Task: estimate the LAK result for Zr6FeTeS in P-6 (remark: doubtful: it includes the strain energy of another functional's geometry).
Answer: ΔEf -0.48 eV atom⁻¹

Q: What does PBE give for MnCo₄In in P6₃mc?
A: The ΔEf is 0.05 eV atom⁻¹.

Task: estimate the MACE-MPA-0 (machine-learned potential) result for HgBiO2 in C2/m (remark: doubtful: it includes the strain energy of another functional's geometry).
Answer: ΔEf -0.88 eV atom⁻¹

Task: estimate the PBEsol result for W₃Al in Pm3̄n.
Answer: ΔEf -0.08 eV atom⁻¹

Q: What does PBE give for HfZr₂Al in Fm3̄m?
A: The ΔEf is -0.10 eV atom⁻¹.

Q: What does SCAN give for Ba₂TiNbO₆ in P4/mmm?
A: The ΔEf is -3.37 eV atom⁻¹.

Task: estimate the PBEsol result for Ti₂NBr in P6̄m2.
Answer: ΔEf -1.01 eV atom⁻¹

Q: What does PBEsol give for GeHf₂O₆ in C2?
A: The ΔEf is -2.71 eV atom⁻¹.

Q: What does r²SCAN+rVV10 give for LuLaFe₄ in F4̄3m (remark: doubtful: it includes the strain energy of another functional's geometry)?
A: The ΔEf is 0.10 eV atom⁻¹.

Q: What does MACE-MPA-0 (machine-learned potential) give for Cu₂MnHfS₄ in I4̄2m (remark: not the ground state)?
A: The ΔEf is -0.77 eV atom⁻¹.

Q: What does LDA give for ZnSnO₂ in P4mm (remark: doubtful: it includes the strain energy of another functional's geometry)?
A: The ΔEf is -1.36 eV atom⁻¹.

Task: estimate the SevenNet-0 (machine-learned potential) result for Zr₂WTaSi₄ in Pm.
Answer: ΔEf -0.65 eV atom⁻¹